Formula & Method & Remark & Thermochemical threshold energy at 0 K [eV] \\
\hline
gas-phase negative ion formation via e⁻ + YI2(OH) → YI(OH) + I⁻ & ωB97M-V//ωB97X-D3(BJ) & not checked against measurements & 0.96 \\